compound & symmetry & system & method & N↑ − N↓ summed over all Hf atoms [electrons] & N↑ − N↓ summed over all O atoms [electrons] & N↑ − N↓ summed over all Ti atoms [electrons] \\
\hline
monoclinic HfO2 & No. 14 & Ti in an interstitial position, net charge +1, spin state S = 1/2, defect symmetry ~Ci & r2SCAN on HSE06 geometries & 0.12 & 0.22 & 0.66 \\